Simulation summary

## Gd<sub>2</sub>O<sub>3</sub>(110) on a Cs<sub>2</sub>TeCl<sub>6</sub>(110) substrate
r2SCAN+rVV10 results
work of separation: 0.312 J/m2
closest atomic contact across the interface: 2.79 angstrom
dipole-induced potential shift at the interface: -0.706 eV

## Ti<sub>2</sub>AlC(0001) on a MgSe<sub>2</sub>(100) substrate
r2SCAN+rVV10 results
remark: this method failed a lab check: work of separation
work of separation: 3.59 J/m2

## Ge(100) with a WSi<sub>2</sub> overlayer
DFT-r2SCAN results
γ<sub>int</sub>: 2.22 J/m2

## RuB<sub>2</sub>(110) on a LiH(100) substrate
r2SCAN+rVV10 results
remark: this method failed a lab check: work of separation
work of separation: 1.04 J/m2

## Cu<sub>2</sub>ZnSiS<sub>4</sub>(010) on top of Te(10-10)
r2SCAN+rVV10 with HSE06 band edges results
valence band offset (Cu<sub>2</sub>ZnSiS<sub>4</sub> relative to Te): -0.660 eV
conduction band offset (Cu<sub>2</sub>ZnSiS<sub>4</sub> relative to Te): 1.63 eV

## Bi<sub>2</sub>GeTe<sub>4</sub>(0001) on top of GeS(100)
r2SCAN+rVV10 with HSE06 band edges results
valence band offset (Bi<sub>2</sub>GeTe<sub>4</sub> relative to GeS): 0.0346 eV
conduction band offset (Bi<sub>2</sub>GeTe<sub>4</sub> relative to GeS): -1.31 eV

## CaPdF<sub>6</sub>(01-12) on a BaAl<sub>2</sub>O<sub>4</sub>(10-10) substrate
r2SCAN+rVV10 results
work of separation: 1.24 J/m2
closest atomic contact across the interface: 1.75 angstrom
dipole-induced potential shift at the interface: 1.17 eV

## Nb<sub>2</sub>O<sub>5</sub>(100) on a Xe(111) substrate
r2SCAN+rVV10 results
work of separation: 0.177 J/m2
closest atomic contact across the interface: 3.42 angstrom
dipole-induced potential shift at the interface: 0.0555 eV

## Dy(0001) on a LaZn<sub>5</sub>(0001) substrate
r2SCAN+rVV10 results
work of separation: 2.87 J/m2
closest atomic contact across the interface: 2.84 angstrom
Φ(Dy) − Φ(LaZn<sub>5</sub>): -1.36 eV

## Co<sub>2</sub>Si(100)/Ca<sub>2</sub>ZnN<sub>2</sub>(001) stack
r2SCAN+rVV10 with HSE06 band edges results
remark: this method failed a lab check: a barrier's change between two metals on one substrate
barrier height Φ<sub>Bn</sub>: 0.661 eV
barrier height Φ<sub>Bp</sub>: 0.938 eV

## Mo<sub>0.5</sub>W<sub>0.5</sub>Se<sub>2</sub>/WSeTe van der Waals heterostructure
r2SCAN+rVV10 with HSE06 band edges results
remark: this method failed a lab check: barrier for holes
valence band offset (WSeTe relative to Mo<sub>0.5</sub>W<sub>0.5</sub>Se<sub>2</sub>): 0.718 eV

## CsF(100) on a BaSnO<sub>3</sub>(110) substrate, coincidence cell 4
r2SCAN+rVV10 results
work of separation: 0.439 J/m2
closest atomic contact across the interface: 2.54 angstrom
dipole-induced potential shift at the interface: -1.70 eV

## Fm-3m LaSb(100) on Pm-3m ZrIr3(100)
r2SCAN+rVV10 results
work of separation: 2.87 J/m2
closest atomic contact across the interface: 2.64 angstrom
Φ(LaSb) − Φ(ZrIr<sub>3</sub>): -1.41 eV

## Fm-3m SrTe(100) on P-6m2 GaSe(0001)
r2SCAN+rVV10 results
work of separation: 0.249 J/m2
closest atomic contact across the interface: 3.81 angstrom
dipole-induced potential shift at the interface: -0.0101 eV

## junction between ZnSSe (93.75% Se) and Ge, coherently strained to (110)-oriented Ge
HSE06 with spin–orbit coupling results
remark: this method failed a lab check: barrier for electrons
conduction band offset (Ge relative to ZnS<sub>0.0625</sub>Se<sub>0.9375</sub>): -0.0350 eV

## K<sub>2</sub>S<sub>3</sub>(010) on a MgS(100) substrate
r2SCAN+rVV10 results
work of separation: 0.519 J/m2
closest atomic contact across the interface: 2.75 angstrom
dipole-induced potential shift at the interface: -2.06 eV